First-principles data

Crystal; Space group; Method; Mean atomic volume [Å³/atom]
Ba3Ag8; No. 187; r²SCAN; 28.0